First-principles data

[vdW-DF-cx] TiSSe [Cc] (remark: doubtful: it includes the strain energy of another functional's geometry): ΔE vs. I212121 order = -0.752 meV/atom
[DFT-LDA] MgSiAsP [C2], C2 atomic arrangement (remark: doubtful: it includes the strain energy of another functional's geometry): ΔE vs. I212121 order = 0.334 meV/atom